compound & symmetry & functional & formation energy from the elements [eV atom⁻¹] \\
\hline
ordered Hg$_{0.25}$Zn$_{0.75}$Te$_{0.25}$S$_{0.75}$ & Cm & r²SCAN & -0.67 \\